Relaxed structures from a DFT study of Ce on Al's site in Al7BN8 (Cm)

They can include metastable forms and reference structures, such as a clean host or a free molecule. Learned potentials proposed many of the starting structures, and made any amorphous part.

A periodic cell (Al41B6CeN48, charge +1), relaxed in r2SCAN with forces of up to 0.28 eV/Å left:
96
Lattice="9.7657 0 0.0055 4.8829 -9.1373 0.0027 -0.0177 0 -10.5579" pbc="T T T"
N 8.028 -3.005 -10.544
Al 9.897 -3.034 -10.544
Al 7.371 -4.473 -9.661
Al 2.507 -1.598 -9.674
Ce 7.419 -7.697 -9.583
N 5.196 -7.639 -9.632
N 10.262 -7.594 -9.623
Al 12.235 -7.584 -9.641
Al 2.472 -4.61 -9.639
N 5.492 -4.567 -9.643
N 10.371 -4.572 -9.624
N 5.509 -1.589 -9.62
Al 7.369 -1.564 -9.624
N 10.392 -1.468 -9.647
Al 4.957 -4.585 -7.861
Al 9.834 -4.547 -7.852
Al 4.957 -1.525 -7.853
Al 9.859 -1.519 -7.857
Al 4.834 -7.598 -7.809
Al 9.932 -7.624 -7.763
N 12.712 -7.49 -7.774
N 3.041 -4.701 -7.808
N 7.921 -4.469 -7.81
N 7.938 -1.65 -7.8
N 3.041 -1.385 -7.819
N 8.033 -7.753 -7.484
N 5.717 -9.106 -7.016
N 5.546 -6.108 -7.005
N 10.593 -6.057 -6.986
B 12.202 -6.077 -6.967
Al 2.505 -3.051 -6.994
N 5.715 -3.056 -7.021
B 7.336 -3.041 -6.987
N 10.432 -3.034 -7.003
N 5.558 -0.041 -6.967
Al 7.382 -0.033 -6.958
B 7.365 -9.126 -6.878
Al 7.385 -6.053 -6.886
N 12.754 -6.097 -5.398
N 7.866 -3.043 -5.418
Al 4.884 -6.094 -5.271
N 3.145 -3.058 -5.28
Al 5.016 -3.049 -5.266
Al 9.765 -3.043 -5.288
N 2.974 -0.038 -5.335
Al 4.879 -0.018 -5.257
Al 5.021 -9.135 -5.248
N 8.022 -6.07 -5.188
Al 9.893 -6.081 -5.232
N 8.033 -0.001 -5.25
Al 12.263 -7.65 -4.37
N 5.505 -7.588 -4.353
N 10.38 -7.642 -4.365
N 5.493 -4.593 -4.364
Al 7.367 -4.57 -4.364
Al 2.503 -4.541 -4.384
N 10.392 -4.529 -4.363
Al 2.485 -1.599 -4.373
N 10.376 -1.552 -4.36
N 5.511 -1.513 -4.36
Al 7.388 -1.492 -4.37
Al 7.382 -7.582 -4.341
Al 4.967 -7.62 -2.579
Al 9.836 -7.607 -2.59
N 7.921 -4.652 -2.557
Al 4.957 -4.55 -2.588
Al 9.839 -4.567 -2.597
N 3.038 -1.708 -2.562
Al 4.953 -1.552 -2.596
Al 9.845 -1.516 -2.584
N 12.815 -7.746 -2.526
N 7.923 -7.499 -2.503
N 3.044 -4.453 -2.541
N 7.934 -1.389 -2.527
N 10.432 -6.089 -1.755
B 7.355 -6.011 -1.754
Al 2.511 -0.065 -1.786
N 5.723 -0.006 -1.787
B 7.331 -0.008 -1.765
N 5.704 -6.079 -1.731
Al 12.262 -6.096 -1.737
B 2.463 -3.08 -1.748
N 5.551 -3.044 -1.715
Al 7.391 -3.025 -1.708
N 10.597 -3.049 -1.74
N 0.668 0.001 -1.704
N 7.934 -5.905 -0.258
N 2.996 -3.11 -0.137
N 3.271 -0.238 -0.126
N 7.785 -0.012 -0.128
Al 4.917 -6.06 -0.009
N 12.824 -6.09 0.008
Al 9.823 -6.035 -0.04
Al 4.891 -3.063 -0.006
Al 5.133 -0.065 -0.024
Al 9.667 -0.03 -0.026

A periodic cell (Al41B6CeN48, charge -1), relaxed in r2SCAN with forces of up to 0.37 eV/Å left:
96
Lattice="9.7657 0 0.0055 4.8829 -9.1373 0.0027 -0.0177 0 -10.5579" pbc="T T T"
Al 9.772 -6.049 -10.55
Al 4.889 -6.063 -10.549
N 12.796 -6.072 -10.546
Al 4.895 -3.077 -10.539
N 8.017 -3.059 -10.505
Al 9.883 -3.042 -10.522
Al 2.526 -1.565 -9.669
N 5.114 -7.646 -9.623
N 10.327 -7.61 -9.624
Al 12.288 -7.595 -9.626
Al 2.471 -4.599 -9.62
N 5.519 -4.583 -9.63
Al 7.448 -4.608 -9.569
N 10.379 -4.564 -9.611
N 5.522 -1.596 -9.606
Al 7.379 -1.589 -9.607
N 10.401 -1.478 -9.643
Ce 7.394 -7.621 -9.545
Al 9.864 -1.522 -7.85
Al 4.846 -7.591 -7.801
Al 9.87 -7.596 -7.784
N 3.06 -4.708 -7.794
Al 4.989 -4.574 -7.849
Al 9.78 -4.565 -7.848
N 7.952 -1.572 -7.79
Al 4.953 -1.512 -7.843
N 3.049 -1.441 -7.81
N 12.728 -7.464 -7.735
N 7.893 -4.244 -7.693
N 8.025 -7.867 -7.458
Al 7.467 -6.043 -7.066
N 5.705 -9.121 -7
N 5.582 -6.103 -7.013
N 10.605 -6.054 -6.972
B 12.21 -6.082 -6.965
Al 2.503 -3.07 -6.991
N 5.697 -3.02 -6.991
B 7.35 -2.987 -6.96
N 10.43 -3.045 -6.99
N 5.555 -0.018 -6.965
Al 12.257 -9.13 -6.942
B 2.491 -0.002 -6.89
N 12.773 -6.09 -5.379
N 7.864 -2.991 -5.368
Al 4.913 -6.09 -5.287
N 8.011 -6.059 -5.268
N 3.131 -3.065 -5.262
Al 5.003 -3.035 -5.253
Al 9.758 -3.044 -5.279
N 2.968 -0.073 -5.309
Al 4.868 -0.006 -5.261
N 12.908 -9.128 -5.222
Al 9.878 -6.079 -5.24
Al 0.134 -0.005 -5.245
N 5.512 -7.588 -4.361
Al 7.394 -7.578 -4.394
N 10.386 -7.634 -4.361
Al 12.268 -7.635 -4.352
N 5.495 -4.585 -4.365
Al 7.372 -4.566 -4.407
Al 2.503 -4.548 -4.368
N 10.392 -4.535 -4.352
Al 2.479 -1.609 -4.346
N 10.37 -1.557 -4.341
N 5.499 -1.499 -4.34
Al 7.378 -1.477 -4.334
Al 4.982 -7.626 -2.581
Al 9.836 -7.608 -2.584
N 7.929 -7.518 -2.56
N 7.915 -4.65 -2.602
Al 4.965 -4.558 -2.585
Al 9.828 -4.582 -2.583
Al 4.95 -1.553 -2.571
Al 9.847 -1.523 -2.564
N 12.83 -7.745 -2.514
N 3.05 -4.458 -2.53
N 3.035 -1.717 -2.54
N 7.935 -1.401 -2.498
B 7.369 -6.024 -1.765
Al 2.527 -0.052 -1.762
N 5.728 -0.009 -1.777
N 5.693 -6.088 -1.729
N 10.43 -6.097 -1.733
Al 12.255 -6.098 -1.724
B 2.47 -3.079 -1.726
N 5.556 -3.053 -1.704
Al 7.399 -3.062 -1.679
N 10.593 -3.06 -1.722
N 0.677 -0.003 -1.698
B 7.334 -0.027 -1.735
N 7.945 -5.928 -0.354
N 3.007 -3.107 -0.125
N 3.291 -0.213 -0.113
N 7.796 -0.041 -0.135
Al 5.132 -0.063 -0.002
Al 9.676 -0.036 -0.013

A periodic cell (Al41B6CeN48, charge -1, atomic moments summing to 1.3 μB), relaxed in r2SCAN with forces of up to 0.24 eV/Å left:
96
Lattice="9.7657 0 0.0055 4.8829 -9.1373 0.0027 -0.0177 0 -10.5579" pbc="T T T"
Al 4.884 -3.067 -10.552
N 8.023 -3.027 -10.525
Al 9.889 -3.04 -10.534
Al 2.527 -1.579 -9.687
N 5.079 -7.646 -9.628
Ce 7.401 -7.641 -9.574
N 10.347 -7.619 -9.637
Al 12.296 -7.594 -9.638
Al 2.469 -4.607 -9.634
N 5.502 -4.574 -9.643
Al 7.415 -4.555 -9.622
N 10.38 -4.562 -9.621
N 5.525 -1.596 -9.614
Al 7.378 -1.574 -9.619
N 10.402 -1.477 -9.65
Al 4.974 -4.579 -7.861
Al 9.791 -4.571 -7.861
Al 4.952 -1.514 -7.855
Al 9.864 -1.518 -7.857
Al 4.839 -7.594 -7.809
Al 9.869 -7.6 -7.799
N 3.051 -4.707 -7.804
N 7.948 -1.596 -7.8
N 3.044 -1.429 -7.822
N 12.722 -7.471 -7.74
N 7.894 -4.315 -7.736
N 8.03 -7.833 -7.417
N 5.705 -9.117 -7.002
N 5.56 -6.102 -7.008
Al 7.434 -6.064 -7.002
N 10.6 -6.058 -6.98
B 12.202 -6.088 -6.973
Al 2.499 -3.064 -7.005
N 5.698 -3.033 -7.008
B 7.342 -3.016 -6.983
N 10.425 -3.046 -7.002
N 5.554 -0.024 -6.973
Al 7.373 -0.003 -6.957
B 7.37 -9.118 -6.87
N 12.763 -6.094 -5.385
N 7.861 -3.008 -5.396
Al 4.899 -6.091 -5.284
N 3.13 -3.066 -5.279
Al 5.001 -3.038 -5.267
Al 9.757 -3.047 -5.289
N 2.966 -0.068 -5.302
Al 4.867 -0.007 -5.269
N 12.906 -9.132 -5.234
N 8.009 -6.055 -5.234
Al 9.877 -6.082 -5.245
Al 0.131 -0.001 -5.249
N 5.508 -7.587 -4.36
Al 7.39 -7.579 -4.374
N 10.38 -7.636 -4.365
Al 12.263 -7.641 -4.361
N 5.488 -4.584 -4.37
Al 7.365 -4.559 -4.4
Al 2.499 -4.548 -4.381
N 10.389 -4.535 -4.361
Al 2.475 -1.612 -4.361
N 10.366 -1.558 -4.354
N 5.5 -1.504 -4.353
Al 7.378 -1.484 -4.356
Al 4.977 -7.62 -2.581
Al 9.832 -7.608 -2.585
Al 4.957 -4.554 -2.591
N 7.913 -4.635 -2.604
Al 9.827 -4.579 -2.59
N 3.031 -1.725 -2.563
Al 4.945 -1.55 -2.583
Al 9.846 -1.52 -2.576
N 12.825 -7.744 -2.525
N 7.925 -7.512 -2.544
N 3.045 -4.46 -2.543
N 7.936 -1.398 -2.521
B 7.367 -5.995 -1.763
Al 2.529 -0.064 -1.772
N 5.732 -0.009 -1.79
B 7.335 -0.023 -1.751
N 5.696 -6.078 -1.736
N 10.428 -6.093 -1.742
Al 12.252 -6.098 -1.732
B 2.467 -3.083 -1.739
N 10.592 -3.056 -1.735
N 5.551 -3.049 -1.714
Al 7.395 -3.043 -1.695
N 0.677 -0.001 -1.707
N 7.953 -5.867 -0.353
N 3.312 -0.268 -0.15
N 7.797 -0.039 -0.151
N 3.002 -3.12 -0.14
Al 4.906 -6.066 0
Al 9.793 -6.054 0.004
N 12.815 -6.071 -0.002
Al 5.132 -0.065 -0.016
Al 9.674 -0.034 -0.021

A periodic cell (Al41B6CeN48, charge -3), relaxed in r2SCAN with forces of up to 0.29 eV/Å left:
96
Lattice="9.7657 0 0.0055 4.8829 -9.1373 0.0027 -0.0177 0 -10.5579" pbc="T T T"
Al 5.076 -0.059 -10.551
Al 4.883 -3.077 -10.546
N 7.996 -3.05 -10.491
Al 9.862 -3.019 -10.524
Al 12.281 -7.584 -9.689
Al 2.468 -4.585 -9.686
N 5.069 -7.635 -9.626
Ce 7.359 -7.557 -9.585
N 10.318 -7.598 -9.641
N 5.517 -4.586 -9.629
Al 7.449 -4.597 -9.558
N 10.373 -4.545 -9.628
N 5.489 -1.593 -9.591
Al 7.351 -1.592 -9.575
Al 2.5 -1.543 -9.63
N 10.373 -1.461 -9.625
N 3.048 -4.673 -7.873
Al 9.775 -4.549 -7.861
Al 4.824 -7.58 -7.797
Al 9.858 -7.599 -7.804
N 12.704 -7.474 -7.812
Al 4.972 -4.571 -7.849
N 7.929 -1.569 -7.756
Al 4.934 -1.507 -7.824
Al 9.842 -1.506 -7.832
N 3.029 -1.428 -7.774
N 7.889 -4.233 -7.683
N 8.013 -7.867 -7.471
B 12.205 -6.08 -7.05
N 5.691 -9.113 -6.994
N 5.558 -6.096 -6.993
Al 7.444 -6.033 -7.049
N 10.572 -6.048 -7.022
Al 2.502 -3.09 -6.969
N 5.688 -3.013 -6.985
N 10.426 -3.035 -6.99
N 5.55 -0.009 -6.964
Al 12.256 -9.091 -6.924
B 7.354 -2.97 -6.938
B 2.493 -0.013 -6.885
N 12.741 -6.078 -5.602
N 7.876 -2.972 -5.363
N 8.032 -6.054 -5.267
Al 9.913 -6.072 -5.251
Al 9.779 -3.042 -5.264
N 2.988 -0.064 -5.312
Al 5.006 -9.126 -5.232
Al 9.777 -9.127 -5.242
N 12.9 -9.072 -5.196
Al 4.845 -6.083 -5.232
N 3.125 -3.099 -5.234
Al 4.994 -3.034 -5.243
N 5.533 -7.597 -4.363
Al 7.4 -7.571 -4.385
N 10.409 -7.619 -4.362
N 5.519 -4.564 -4.373
Al 7.383 -4.557 -4.4
N 10.416 -4.533 -4.359
Al 12.341 -7.482 -4.266
Al 2.573 -4.68 -4.291
Al 2.485 -1.612 -4.341
N 5.499 -1.497 -4.335
N 10.372 -1.542 -4.337
Al 7.382 -1.447 -4.321
Al 9.877 -7.61 -2.584
Al 4.87 -7.549 -2.605
N 7.955 -7.492 -2.555
N 7.945 -4.654 -2.601
Al 4.866 -4.624 -2.612
Al 9.872 -4.559 -2.589
Al 4.93 -1.571 -2.564
Al 9.823 -1.49 -2.56
N 3.021 -1.626 -2.533
N 7.918 -1.466 -2.489
N 12.762 -7.964 -2.4
N 2.991 -4.232 -2.43
Al 12.348 -6.088 -1.926
Al 7.385 -9.131 -1.762
N 10.48 -6.084 -1.769
B 7.402 -6.015 -1.783
N 5.533 -9.092 -1.704
N 5.744 -6.088 -1.706
N 5.532 -3.091 -1.715
Al 7.377 -3.096 -1.68
B 2.461 -2.989 -1.699
N 10.562 -3 -1.706
N 5.688 -0.051 -1.75
B 7.318 -0.088 -1.705
N 8.009 -5.886 -0.372
N 12.809 -6.058 -0.071
N 2.998 -3.043 -0.087
N 3.249 -0.195 -0.093
N 7.774 -0.083 -0.088
Al 4.892 -6.053 -0.015
Al 9.849 -6.038 -0.041
Al 9.649 -0.024 -0.022

A periodic cell (Al41B6CeN48, charge -3, atomic moments summing to 1.3 μB), relaxed in r2SCAN with forces of up to 0.27 eV/Å left:
96
Lattice="9.7657 0 0.0055 4.8829 -9.1373 0.0027 -0.0177 0 -10.5579" pbc="T T T"
Al 4.897 -6.062 -10.549
Al 9.775 -6.05 -10.531
N 12.802 -6.027 -10.537
Al 4.815 -3.063 -10.499
N 8.043 -3.046 -10.515
Al 9.926 -3.043 -10.548
N 10.424 -1.482 -9.654
N 5.092 -7.644 -9.63
N 10.346 -7.629 -9.634
Al 12.299 -7.572 -9.634
N 5.519 -4.585 -9.645
Al 7.424 -4.587 -9.605
N 10.405 -4.56 -9.626
Al 2.539 -4.468 -9.569
Al 2.598 -1.742 -9.6
N 5.561 -1.581 -9.616
Al 7.4 -1.584 -9.608
Ce 7.412 -7.732 -9.532
Al 9.83 -4.57 -7.865
Al 4.887 -4.528 -7.885
Al 4.872 -1.55 -7.879
Al 9.907 -1.499 -7.859
Al 4.823 -7.566 -7.808
Al 9.881 -7.612 -7.784
N 7.974 -1.613 -7.788
N 12.71 -7.536 -7.742
N 3.005 -4.9 -7.706
N 7.923 -4.313 -7.72
N 2.987 -1.165 -7.693
N 8.05 -7.734 -7.369
Al 2.574 -3.046 -7.211
N 5.674 -9.061 -6.991
N 5.54 -6.063 -7.008
N 10.583 -6.086 -6.961
B 12.203 -6.137 -6.957
Al 7.41 -6.016 -6.985
N 5.727 -3.028 -7
B 7.357 -3.012 -6.986
N 10.461 -3.039 -7.024
N 5.546 -0.053 -6.973
Al 7.367 -0.041 -6.955
B 7.404 -9.061 -6.854
N 12.76 -6.139 -5.356
N 3.126 -3.06 -5.368
N 7.881 -3.004 -5.383
Al 4.999 -9.119 -5.252
Al 4.889 -6.079 -5.284
Al 4.991 -3.034 -5.284
Al 9.781 -3.044 -5.32
N 2.968 -0.014 -5.266
Al 4.863 -0.009 -5.268
Al 9.854 -6.092 -5.246
N 7.987 -6.039 -5.202
N 8.006 0 -5.22
Al 2.496 -4.549 -4.457
N 5.487 -4.569 -4.367
Al 7.359 -4.54 -4.383
N 10.383 -4.539 -4.382
Al 2.478 -1.604 -4.431
N 10.365 -1.546 -4.38
N 5.496 -7.576 -4.347
Al 7.378 -7.566 -4.347
N 10.369 -7.638 -4.349
Al 12.252 -7.647 -4.336
N 5.501 -1.51 -4.349
Al 7.376 -1.493 -4.347
Al 4.969 -7.619 -2.57
Al 9.826 -7.609 -2.568
N 7.908 -4.64 -2.589
Al 9.821 -4.581 -2.607
N 3.034 -4.482 -2.632
Al 4.942 -4.544 -2.59
N 3.027 -1.715 -2.642
Al 4.936 -1.559 -2.579
Al 9.843 -1.523 -2.598
N 12.818 -7.745 -2.501
N 7.918 -7.519 -2.522
N 7.933 -1.402 -2.514
B 7.362 -6.015 -1.75
B 2.47 -3.093 -1.823
N 10.563 -3.058 -1.787
Al 2.532 -0.102 -1.76
N 5.733 -0.011 -1.786
N 5.685 -6.076 -1.74
N 10.424 -6.089 -1.736
Al 12.255 -6.067 -1.716
N 5.542 -3.049 -1.69
Al 7.387 -3.049 -1.67
N 0.677 -0.01 -1.717
B 7.341 -0.018 -1.734
N 2.964 -3.135 -0.373
N 7.939 -5.913 -0.342
N 3.32 -0.346 -0.142
N 7.818 -0.035 -0.149
Al 5.133 -0.079 -0.011
Al 9.7 -0.043 -0.015

A periodic cell (Al41B6CeN48, charge -2, atomic moments summing to 0.8 μB), relaxed in r2SCAN with forces of up to 0.20 eV/Å left:
96
Lattice="9.7657 0 0.0055 4.8829 -9.1373 0.0027 -0.0177 0 -10.5579" pbc="T T T"
Al 4.908 -6.071 -10.551
Al 9.748 -6.062 -10.498
N 12.817 -6.079 -10.55
Al 4.906 -3.08 -10.543
N 8.028 -3.066 -10.507
Al 9.894 -3.05 -10.526
Al 2.534 -1.583 -9.684
N 5.088 -7.655 -9.625
Ce 7.406 -7.64 -9.562
N 10.376 -7.64 -9.638
Al 12.31 -7.603 -9.628
Al 2.489 -4.611 -9.624
N 5.523 -4.583 -9.637
Al 7.463 -4.632 -9.561
N 10.412 -4.554 -9.624
N 5.534 -1.605 -9.608
Al 7.388 -1.596 -9.609
N 10.407 -1.486 -9.647
Al 5.007 -4.574 -7.852
Al 9.729 -4.638 -7.884
Al 9.861 -1.541 -7.851
Al 4.867 -7.598 -7.801
Al 9.814 -7.544 -7.819
N 3.08 -4.715 -7.797
N 7.948 -1.554 -7.793
N 3.041 -1.467 -7.824
Al 4.944 -1.494 -7.85
N 12.752 -7.463 -7.731
N 7.858 -4.201 -7.685
N 7.994 -7.908 -7.41
Al 7.496 -6.05 -7.111
N 10.426 -9.127 -6.979
N 5.593 -6.104 -7.01
N 10.647 -6.064 -6.961
B 12.225 -6.092 -6.968
Al 2.489 -3.092 -7.004
N 10.413 -3.083 -7.01
N 5.681 -3.001 -6.991
B 7.332 -2.967 -6.961
N 0.811 -0.008 -6.991
Al 12.246 -9.112 -6.95
B 2.472 -0.015 -6.869
N 12.791 -6.097 -5.368
N 7.863 -2.985 -5.369
Al 4.925 -6.092 -5.292
N 8.023 -6.059 -5.284
N 3.124 -3.076 -5.271
Al 9.758 -3.057 -5.295
Al 4.995 -3.032 -5.259
N 2.971 -0.088 -5.291
Al 4.871 -0.001 -5.273
N 12.902 -9.129 -5.224
Al 9.89 -6.084 -5.249
Al 0.127 -0.012 -5.243
N 5.518 -7.595 -4.364
Al 7.401 -7.58 -4.407
N 10.388 -7.634 -4.354
Al 12.271 -7.636 -4.351
Al 2.505 -4.559 -4.372
N 5.498 -4.582 -4.372
Al 7.376 -4.567 -4.427
N 10.395 -4.541 -4.351
Al 2.475 -1.622 -4.352
N 10.367 -1.568 -4.346
N 5.497 -1.499 -4.344
Al 7.376 -1.478 -4.338
Al 4.987 -7.627 -2.584
Al 9.838 -7.61 -2.574
N 7.932 -7.53 -2.573
Al 4.965 -4.56 -2.593
N 7.919 -4.641 -2.623
Al 9.832 -4.594 -2.58
N 3.037 -1.735 -2.554
Al 4.951 -1.553 -2.574
Al 9.851 -1.532 -2.569
N 12.834 -7.748 -2.516
N 3.051 -4.468 -2.535
N 7.941 -1.407 -2.506
B 7.37 -6.006 -1.782
Al 2.537 -0.065 -1.772
N 5.743 -0.016 -1.783
N 5.693 -6.085 -1.746
N 10.427 -6.101 -1.714
Al 12.252 -6.105 -1.714
B 2.478 -3.091 -1.729
N 5.561 -3.056 -1.712
Al 7.406 -3.066 -1.68
N 10.598 -3.065 -1.729
N 0.685 -0.009 -1.708
B 7.344 -0.036 -1.734
N 7.941 -5.898 -0.397
N 3.324 -0.272 -0.152
N 3.021 -3.122 -0.14
N 7.814 -0.055 -0.146
Al 5.145 -0.071 -0.007
Al 9.69 -0.043 -0.016

A periodic cell (Al41B6CeN48, atomic moments summing to 0.9 μB), relaxed in r2SCAN with forces of up to 0.27 eV/Å left:
96
Lattice="9.7657 0 0.0055 4.8829 -9.1373 0.0027 -0.0177 0 -10.5579" pbc="T T T"
Al 4.874 -3.058 -10.551
Al 4.876 -6.062 -10.549
N 8.029 -3.002 -10.532
Al 9.897 -3.034 -10.529
Al 7.379 -4.488 -9.661
Al 2.527 -1.585 -9.675
Ce 7.364 -7.683 -9.596
N 5.071 -7.643 -9.619
N 10.308 -7.594 -9.618
Al 12.288 -7.586 -9.632
Al 2.464 -4.603 -9.63
N 5.494 -4.568 -9.637
N 10.369 -4.57 -9.61
N 5.525 -1.592 -9.61
Al 7.376 -1.562 -9.618
N 10.406 -1.47 -9.642
Al 4.962 -4.59 -7.856
Al 4.962 -1.531 -7.85
Al 9.88 -1.508 -7.852
Al 4.828 -7.594 -7.799
Al 9.922 -7.635 -7.77
N 3.045 -4.707 -7.8
Al 9.838 -4.546 -7.84
N 7.92 -4.449 -7.788
N 7.958 -1.639 -7.798
N 3.056 -1.407 -7.817
N 12.708 -7.482 -7.737
N 8.055 -7.761 -7.446
N 5.72 -9.097 -6.999
N 5.545 -6.107 -6.988
N 10.587 -6.059 -6.977
B 12.197 -6.09 -6.961
N 5.717 -3.064 -7.012
B 7.348 -3.068 -6.991
Al 2.512 -3.049 -6.996
N 10.437 -3.032 -6.992
N 5.565 -0.051 -6.957
B 7.387 -9.075 -6.861
Al 7.39 -6.078 -6.894
Al 7.386 -0.033 -6.948
N 12.754 -6.096 -5.383
N 7.87 -3.043 -5.411
Al 4.885 -6.093 -5.26
N 3.143 -3.062 -5.276
Al 5.015 -3.049 -5.261
Al 9.767 -3.045 -5.281
N 2.977 -0.04 -5.308
Al 4.88 -0.016 -5.253
Al 5.026 -9.133 -5.237
N 8.014 -6.064 -5.181
Al 9.886 -6.085 -5.228
N 8.036 -0.002 -5.236
N 10.385 -7.643 -4.359
Al 12.268 -7.649 -4.357
N 5.493 -4.59 -4.353
Al 7.366 -4.567 -4.36
Al 2.504 -4.543 -4.376
N 10.393 -4.532 -4.357
Al 2.485 -1.604 -4.365
N 10.375 -1.555 -4.351
N 5.512 -1.515 -4.351
Al 7.389 -1.494 -4.362
N 5.51 -7.585 -4.34
Al 7.388 -7.578 -4.324
Al 4.982 -7.617 -2.562
Al 9.838 -7.612 -2.58
Al 4.961 -4.55 -2.575
N 7.921 -4.634 -2.561
Al 9.836 -4.569 -2.589
N 3.037 -1.719 -2.562
Al 4.952 -1.55 -2.583
Al 9.851 -1.516 -2.573
N 12.828 -7.742 -2.518
N 7.933 -7.509 -2.498
N 3.049 -4.453 -2.538
N 7.939 -1.391 -2.524
N 10.436 -6.09 -1.757
Al 2.527 -0.072 -1.765
N 5.731 -0.008 -1.782
N 5.707 -6.073 -1.707
Al 12.261 -6.094 -1.737
B 7.374 -5.979 -1.716
B 2.467 -3.08 -1.741
N 10.596 -3.053 -1.73
N 5.555 -3.043 -1.704
Al 7.396 -3.019 -1.696
N 0.678 -0.002 -1.694
B 7.332 -0.016 -1.749
N 7.969 -5.862 -0.274
N 2.997 -3.116 -0.132
N 3.301 -0.267 -0.136
N 7.786 -0.027 -0.14
N 12.804 -6.068 0.003
Al 9.83 -6.046 -0.029
Al 5.13 -0.057 -0.007
Al 9.664 -0.036 -0.017

A periodic cell (Al41B6CeN48, charge +2, atomic moments summing to 0.8 μB), relaxed in r2SCAN with forces of up to 0.28 eV/Å left:
96
Lattice="9.7657 0 0.0055 4.8829 -9.1373 0.0027 -0.0177 0 -10.5579" pbc="T T T"
N 8.02 -3.024 -10.547
Al 9.892 -3.035 -10.548
Al 12.234 -7.588 -9.656
Al 7.355 -4.478 -9.655
Al 2.487 -1.58 -9.669
N 5.275 -7.639 -9.649
N 10.25 -7.593 -9.615
Al 2.475 -4.607 -9.643
N 5.485 -4.568 -9.648
N 10.368 -4.578 -9.635
N 5.491 -1.579 -9.63
Al 7.362 -1.566 -9.636
N 10.381 -1.472 -9.649
Ce 7.484 -7.645 -9.464
Al 4.953 -4.584 -7.867
Al 9.837 -4.549 -7.86
Al 4.958 -1.526 -7.857
Al 9.851 -1.531 -7.864
Al 4.84 -7.606 -7.822
Al 10.018 -7.62 -7.752
N 12.715 -7.501 -7.791
N 3.043 -4.701 -7.808
N 7.926 -4.481 -7.821
N 7.931 -1.664 -7.806
N 3.036 -1.37 -7.81
N 8.07 -7.768 -7.373
N 5.72 -9.116 -7.023
N 5.547 -6.115 -7.018
B 12.213 -6.058 -6.965
N 10.604 -6.045 -6.98
Al 2.5 -3.053 -6.992
N 5.711 -3.057 -7.025
B 7.327 -3.023 -6.984
N 10.43 -3.039 -7.007
N 5.567 -0.051 -6.963
Al 7.393 -0.047 -6.961
Al 7.371 -6.007 -6.863
B 2.463 -0.051 -6.868
N 12.756 -6.095 -5.407
N 7.863 -3.043 -5.423
Al 4.882 -6.096 -5.276
N 3.142 -3.055 -5.28
Al 5.013 -3.05 -5.267
Al 9.764 -3.045 -5.292
Al 0.136 -0.002 -5.251
N 2.977 -0.041 -5.339
Al 4.889 -0.025 -5.253
N 8.035 -0.003 -5.254
N 8.029 -6.072 -5.185
Al 9.903 -6.077 -5.227
Al 12.263 -7.652 -4.374
N 5.504 -7.589 -4.364
N 10.38 -7.645 -4.371
N 5.495 -4.595 -4.373
Al 7.366 -4.565 -4.359
Al 2.503 -4.539 -4.382
N 10.393 -4.527 -4.364
Al 2.482 -1.61 -4.356
N 10.377 -1.554 -4.363
N 5.51 -1.517 -4.359
Al 7.385 -1.491 -4.369
Al 7.375 -7.583 -4.343
Al 4.959 -7.625 -2.591
Al 9.837 -7.607 -2.597
N 7.92 -4.662 -2.552
Al 9.842 -4.566 -2.599
Al 4.954 -4.548 -2.597
Al 4.954 -1.553 -2.596
Al 9.839 -1.516 -2.587
N 12.809 -7.748 -2.53
N 7.922 -7.494 -2.514
N 3.042 -4.447 -2.539
N 3.038 -1.693 -2.546
N 7.928 -1.389 -2.529
N 10.43 -6.09 -1.755
B 7.34 -6.029 -1.785
Al 2.495 -0.043 -1.782
N 5.713 -0.004 -1.782
B 7.329 -0.007 -1.768
N 5.701 -6.082 -1.748
Al 12.262 -6.095 -1.741
B 2.455 -3.072 -1.749
N 5.548 -3.047 -1.717
Al 7.385 -3.027 -1.713
N 10.593 -3.048 -1.741
N 0.659 0.001 -1.716
N 7.906 -5.96 -0.268
N 2.99 -3.089 -0.134
N 3.222 -0.162 -0.095
N 7.794 -0.011 -0.128
Al 4.933 -6.066 -0.022
N 12.834 -6.092 0.005
Al 9.828 -6.041 -0.045
Al 4.884 -3.063 -0.011
Al 5.111 -0.055 -0.026
Al 9.684 -0.028 -0.033
